DFT results

At the r²SCAN+D3(BJ)-ATM level, 2H-tantalum disulfide ((0001)-plane biaxial strain: +1%, cell clamped out of plane) shows a mean density of states in a window of roughly ±0.2 eV centred on E$_{F}$ of 0.791 states/eV per atom, an elastic strain energy of 3.574 meV atom⁻¹ and a ⟨σ$_{∥}$⟩ (tension positive) of 2.716 GPa.